First-principles data

hydrogen-terminated germanium (110) with one Ge-H bond per top-layer atom, etch step (*Ge)(*GeH)2Ge(CH3) + H2O(g) → (*Ge)(*GeH)Ge(CH3)(OH) + *GeH2 (H2O breaking the Ge-Ge chain bond), simulation box with 1.36 nm² in-plane area; rev-vdW-DF2//r2SCAN+rVV10 (remark: r2SCAN+rVV10 missed its lab check on barriers; a higher saddle may lie on the way; the saddle covers only part of the step); barrier height ΔE‡ above the adsorbed pre-reaction complex 2.29 eV; transition-state energy minus the sum of the isolated reactant energies 2.11 eV; reverse activation energy 0.66 eV
bare Cu2O(111), Ga atom (in C4H10Ga; bonded to 2 C, and to 2 O of the surface) of reacted GaEt3 (split into C4H10Ga (on O) and C2H5CuO (with CuO from the slab, with no bond to the surface)), coverage 0.81 per nm²; r2SCAN+rVV10 (remark: another termination may be more stable; the surface is metastable, as it has a lower form; includes a rearrangement of the slab; other products may be lower); internuclear distance of the gallium-carbon bond 1.98 Å; adsorbate–surface Ga–O bond length 1.98 Å; height relative to the topmost heavy atom of the surface before adsorption 1.4 Å